DFT results

## alpha-Al2O3, Co interstitial, Q = +1, S = 1, ~S6
r²SCAN on HSE06 geometries results
integrated spin density summed over all Al sites: -0.02 electrons
integrated spin density summed over all Co sites: 1.81 electrons
integrated spin density summed over all O sites: 0.21 electrons